According to r²SCAN, Mn2CoAl (F-43m) has a total solar absorptance of an opaque surface of 47 %, a luminous transmittance T$_{lum}$ for a 10 nm thin film of 18 % and a mean ε2 over 800–2500 nm (interband only, no Drude term) of 19.

At the r²SCAN+rVV10 level, La3YP4 (Cmmm) shows a total solar absorptance of an opaque surface of 65 %, a luminous transmittance T$_{lum}$ for a 10 nm thin film of 47 %, a width of the photon-energy range with hyperbolic dispersion of 0.00 eV and a mean ε2 over 800–2500 nm (interband only, no Drude term) of 9.3.

According to r²SCAN, Hf$_{4}$Se (I-42d) has a total solar absorptance of an opaque surface of 45 %, a luminous transmittance T$_{lum}$ for a 10 nm thin film of 20 %, a width of the photon-energy range with hyperbolic dispersion of 0.00 eV and a mean ε2 over 800–2500 nm (interband only, no Drude term) of 37.

At the r²SCAN level, C1b MgAgAs shows a total solar absorptance of an opaque surface of 63 %, a luminous transmittance T$_{lum}$ for a 10 nm thin film of 39 % and a mean ε2 over 800–2500 nm (interband only, no Drude term) of 3.9.

At the r²SCAN level, CsPo$_{2}$O$_{6}$ (Fd-3m) shows a total solar absorptance of an opaque surface of 74 %, a luminous transmittance T$_{lum}$ for a 10 nm thin film of 87 % and a mean ε2 over 800–2500 nm (interband only, no Drude term) of 9.8.

According to r²SCAN, ScNbAs$_{2}$ (R3m) has a total solar absorptance of an opaque surface of 50 %, a luminous transmittance T$_{lum}$ for a 10 nm thin film of 25 %, a width of the photon-energy range with hyperbolic dispersion of 0.00 eV and a mean ε2 over 800–2500 nm (interband only, no Drude term) of 18.

At the r²SCAN+rVV10 level, La2NiSb2 (P63/mmc) shows a total solar absorptance of an opaque surface of 57 %, a luminous transmittance T$_{lum}$ for a 10 nm thin film of 37 %, a width of the photon-energy range with hyperbolic dispersion of 0.00 eV and a mean ε2 over 800–2500 nm (interband only, no Drude term) of 15.

At the r²SCAN level, DyAsSe (Pnma) shows a total solar absorptance of an opaque surface of 56 %, a luminous transmittance T$_{lum}$ for a 10 nm thin film of 35 %, a width of the photon-energy range with hyperbolic dispersion of 0.00 eV and a mean ε2 over 800–2500 nm (interband only, no Drude term) of 18.

At the r²SCAN+rVV10 level, Ba$_{3}$Sn$_{2}$Sb$_{4}$ (C2/m) shows a total solar absorptance of an opaque surface of 57 %, a luminous transmittance T$_{lum}$ for a 10 nm thin film of 27 %, a width of the photon-energy range with hyperbolic dispersion of 0.00 eV and a mean ε2 over 800–2500 nm (interband only, no Drude term) of 12.

According to r²SCAN+rVV10, CaZnSb$_{2}$ (Pnma) has a total solar absorptance of an opaque surface of 50 %, a luminous transmittance T$_{lum}$ for a 10 nm thin film of 36 %, a width of the photon-energy range with hyperbolic dispersion of 0.00 eV and a mean ε2 over 800–2500 nm (interband only, no Drude term) of 31.

At the r²SCAN+rVV10 level, Tl$_{3}$CuTe$_{2}$Se$_{6}$ (C2/m) shows a total solar absorptance of an opaque surface of 40 %, a luminous transmittance T$_{lum}$ for a 10 nm thin film of 16 %, a width of the photon-energy range with hyperbolic dispersion of 0.00 eV and a mean ε2 over 800–2500 nm (interband only, no Drude term) of 34.

According to r²SCAN, Ba$_{2}$Zr$_{2}$O$_{5}$ (P4/mmm) has a total solar absorptance of an opaque surface of 79 %, a luminous transmittance T$_{lum}$ for a 10 nm thin film of 83 %, a width of the photon-energy range with hyperbolic dispersion of 0.00 eV and a mean ε2 over 800–2500 nm (interband only, no Drude term) of 8.2.

At the r²SCAN level, CuSnSbS4 (Imma) shows a total solar absorptance of an opaque surface of 66 %, a luminous transmittance T$_{lum}$ for a 10 nm thin film of 47 %, a width of the photon-energy range with hyperbolic dispersion of 0.00 eV and a mean ε2 over 800–2500 nm (interband only, no Drude term) of 4.9.

According to r²SCAN, CuMgSbSe$_{3}$ (P2$_{1}$/m) has a total solar absorptance of an opaque surface of 63 %, a luminous transmittance T$_{lum}$ for a 10 nm thin film of 32 %, a width of the photon-energy range with hyperbolic dispersion of 0.08 eV and a mean ε2 over 800–2500 nm (interband only, no Drude term) of 4.2.

According to r²SCAN, Ba$_{2}$Mg$_{2}$GeSi (P4mm) has a total solar absorptance of an opaque surface of 56 %, a luminous transmittance T$_{lum}$ for a 10 nm thin film of 21 %, a width of the photon-energy range with hyperbolic dispersion of 0.00 eV and a mean ε2 over 800–2500 nm (interband only, no Drude term) of 4.8.

At the r²SCAN level, La$_{2}$Ni$_{5}$C$_{3}$ (P4/mbm) shows a total solar absorptance of an opaque surface of 51 %, a luminous transmittance T$_{lum}$ for a 10 nm thin film of 36 %, a width of the photon-energy range with hyperbolic dispersion of 0.00 eV and a mean ε2 over 800–2500 nm (interband only, no Drude term) of 30.

According to r²SCAN, SrCa$_{6}$Sn$_{3}$N$_{2}$ (Cmmm) has a total solar absorptance of an opaque surface of 62 %, a luminous transmittance T$_{lum}$ for a 10 nm thin film of 35 %, a width of the photon-energy range with hyperbolic dispersion of 0.00 eV and a mean ε2 over 800–2500 nm (interband only, no Drude term) of 7.5.

At the r²SCAN+rVV10 level, Bi3Te2Se (P-3m1) shows a total solar absorptance of an opaque surface of 40 %, a luminous transmittance T$_{lum}$ for a 10 nm thin film of 8 %, a width of the photon-energy range with hyperbolic dispersion of 0.00 eV and a mean ε2 over 800–2500 nm (interband only, no Drude term) of 18.

According to r²SCAN+rVV10, EuCd$_{2}$As$_{2}$ (P-3m1) has a total solar absorptance of an opaque surface of 64 %, a luminous transmittance T$_{lum}$ for a 10 nm thin film of 42 %, a width of the photon-energy range with hyperbolic dispersion of 0.00 eV and a mean ε2 over 800–2500 nm (interband only, no Drude term) of 6.9.

At the r²SCAN+rVV10 level, ordered HgTe$_{0.5}$S$_{0.5}$ (R3m) shows a total solar absorptance of an opaque surface of 68 %, a luminous transmittance T$_{lum}$ for a 10 nm thin film of 42 %, a width of the photon-energy range with hyperbolic dispersion of 0.00 eV and a mean ε2 over 800–2500 nm (interband only, no Drude term) of 3.6.

At the r²SCAN level, Cu2S (P21) shows a total solar absorptance of an opaque surface of 67 %, a luminous transmittance T$_{lum}$ for a 10 nm thin film of 49 %, a width of the photon-energy range with hyperbolic dispersion of 0.00 eV and a mean ε2 over 800–2500 nm (interband only, no Drude term) of 5.6.

According to r²SCAN, HfPtGe (Pnma) has a total solar absorptance of an opaque surface of 48 %, a luminous transmittance T$_{lum}$ for a 10 nm thin film of 21 %, a width of the photon-energy range with hyperbolic dispersion of 0.00 eV and a mean ε2 over 800–2500 nm (interband only, no Drude term) of 23.

At the r²SCAN level, CaMn2Ge2 (I4/mmm) shows a total solar absorptance of an opaque surface of 55 %, a luminous transmittance T$_{lum}$ for a 10 nm thin film of 20 %, a width of the photon-energy range with hyperbolic dispersion of 0.00 eV and a mean ε2 over 800–2500 nm (interband only, no Drude term) of 12.

According to r²SCAN, KTiS2 (R3m) has a total solar absorptance of an opaque surface of 73 %, a luminous transmittance T$_{lum}$ for a 10 nm thin film of 84 %, a width of the photon-energy range with hyperbolic dispersion of 0.58 eV and a mean ε2 over 800–2500 nm (interband only, no Drude term) of 4.9.